Crystal, Symmetry, Case, Theory, Result
GeNi₂Sc₂, Immm, +3% biaxial strain in the (010) plane, HSE03, volume 16.3 Å³/atom
GaMgNi₂, P4/mmm, on the lattice of MgPd2Ga, vdW-DF-cx, net moment 0.00 μB/atom